First-principles data

Q: What does r2SCAN+rVV10 give for Cs2KBi in P63/mmc?
A: The electron effective mass m* is 0.17 m₀.

Task: estimate the r2SCAN result for Li3Ca2NbO6 in C2/m.
Answer: electron effective mass m* 2.60 m₀

Q: What does r2SCAN+rVV10 give for C14H13NO6Zn in P-1?
A: The electron effective mass m* is 7.10 m₀.

Q: What does r2SCAN+rVV10 give for Tl3TbBi2S6 in C2/m?
A: The electron effective mass m* is 0.28 m₀.

Q: What does r2SCAN give for Cu2CdF8 in I422?
A: The electron effective mass m* is 4.50 m₀.

Task: estimate the r2SCAN result for Fr2LiAl3F12 in R-3m.
Answer: electron effective mass m* 0.46 m₀

Task: estimate the r2SCAN+U result for AlW2MoO8 in P2/c.
Answer: electron effective mass m* 4.50 m₀

Task: estimate the r2SCAN result for HoHSe in P-6m2.
Answer: electron effective mass m* 0.26 m₀

Task: estimate the r2SCAN+rVV10 result for K3Ce2TmS6 in C2/m.
Answer: electron effective mass m* 1.90 m₀

Q: What does r2SCAN give for Rb4Y3PuO8 in R-3m?
A: The electron effective mass m* is 0.61 m₀.

Q: What does r2SCAN+rVV10 give for Rb2HfSb2O6 in C2/m?
A: The electron effective mass m* is 1.10 m₀.

Q: What does r2SCAN+rVV10 give for Cs2CaEuBi2 in P-4m2?
A: The electron effective mass m* is 0.26 m₀.

Q: What does r2SCAN give for CdCoIO6 in P312?
A: The electron effective mass m* is 0.48 m₀.

Task: estimate the r2SCAN+rVV10 result for MgCdTe2 in P3m1.
Answer: electron effective mass m* 0.33 m₀

Task: estimate the r2SCAN result for Na2S2O7 in P-1.
Answer: electron effective mass m* 0.58 m₀

Q: What does r2SCAN+U+rVV10 give for Cs3Mn2Br2Cl5 in I4/mmm?
A: The electron effective mass m* is 0.79 m₀.